DFT results

crystal  symmetry  system  method  remark  result
TiHf2Nb3C3  #146  -  DFT (r2SCAN)  -  electronic density of states near the Fermi level (within about 0.2 eV) 0.959 states/eV per atom
LiBeP  P4/nmm  -0.75% uniaxial strain along [001]  PBEsol+D3(BJ)  -  effective mass of electrons 0.32 m_0
ScPdCu4  #216  -  DFT (r2SCAN)  -  density ρ 8.370 g cm⁻³; average nearest-neighbor distance 2.556 Å; unit-cell parameter a 6.853 Å; mean separation ⟨d⟩ between copper and its 6 closest neighbors 2.423 Å
Sc2Se3  #11  -  DFT (LDA)  -  bulk modulus B 48 GPa
RbSrH2F  #123  -  CAM-B3LYP  -  average volume per atom 21.9 A^3/atom
MgAl2GeN4  #121  -  DD-PBE0  -  computed bandgap energy 5.06 eV
Sc3GaO  P63/mmc  -  DFT-PBEsol  doubtful  ρ_ph(300 K) in the ab plane 175.6 μΩ·cm; ρ_ph(300 K) along c 72.93 μΩ·cm; λ_e-ph 0.596; 300 K electron mean free path 2.200 nm
InAl3P3Sb  P3m1  -  rev-vdW-DF2  -  reciprocal of the direction-averaged inverse hole effective mass 0.260 m_0; Voigt–Reuss–Hill shear modulus 35.77 GPa; polycrystalline Young's modulus (Hill) 90.92 GPa; elastic stiffness constant C11 117.8 GPa; elastic stiffness constant C12 44.04 GPa
TiS3  #63  (010) in-plane biaxial strain of -1.5%  PET-MAD-S 1.6+D3(BJ) (machine-learned potential)  -  lowest zone-centre optic mode frequency (negative when imaginary) 66.17 cm^-1
Li4BaP2  #166  -  DFT-PBEsol  -  elastic stiffness constant C13 13.37 GPa; elastic stiffness constant C33 97.48 GPa; elastic stiffness constant C44 26.20 GPa; Poisson's ratio (Voigt–Reuss–Hill average) 0.189; longitudinal wave velocity of the polycrystalline aggregate 5.445 km/s; polycrystalline transverse sound velocity 3.373 km/s
Cd2Si2P3As  #5  -  TASK  -  effective mass of electrons 0.35 m_0
Ga3NP2  #44  -  DFT (r2SCAN)  -  formation energy per atom -0.43 eV per atom
GdAgTe2  P-421m  -  DFT (r2SCAN)  -  reciprocal of the direction-averaged inverse hole effective mass 0.439 m_0; maximum site-projected spin moment 6.778 μB
BaAg2HfSe3S  #1  -  DFT-PBEsol  -  bulk modulus B 37 GPa
YVN2  #194  lattice parameters set to YNbN2 values  DFT (r2SCAN)  -  lowest zone-centre optic mode frequency (negative when imaginary) 79.97 cm^-1
SrMg2AsSb  P3m1  -  PET-OMAD-S (machine-learned potential)  -  average volume per atom 27.0 A^3/atom
Mg4Pt3AuAl2  #5  -  DFT (r2SCAN)  -  mean separation ⟨d⟩ between aluminum and its 4 closest neighbors 2.486 Å
W2MoSi  Ama2  -  PET-MAD-S 1.6 (machine-learned potential)  -  average volume per atom 14.8 A^3/atom
Ca3Cd2Cu2As4  #164  -2.25% biaxial strain in (11-20), no Poisson relaxation  HISS  -  computed direct gap E_g,dir 1.445 eV; strain energy 10.43 meV atom⁻¹; average in-plane normal stress (+ tensile, − compressive) -3.592 GPa
HfZr3V4Ge4  #107  -  PET-MAD-S 1.6 (machine-learned potential)  -  lowest zone-centre optic mode frequency (negative when imaginary) 89.47 cm^-1
GaAlAsSb  #156  -  SCAN  -  computed bandgap energy 0.00 eV
CdSn2As2  #166  -  rev-vdW-DF2  -  formation energy per atom -0.08 eV per atom
AlIn2Se2P2  C2/m  -  DFT (r2SCAN)  -  computed bandgap energy 0.00 eV
CdHgZn2Se4  #111  lattice parameters set to CdHgZn2S4 values  hybrid DFT (HSE06)  -  computed bandgap energy 1.68 eV